Calculated properties

formula	space group	method	result
Cu4 Te4 Ti1	#121	GAM	calculated band gap 1.0 eV
Co2 Lu4 Mg3	#10	PET-OMat-S (machine-learned potential)	enthalpy of formation -0.2 eV atom⁻¹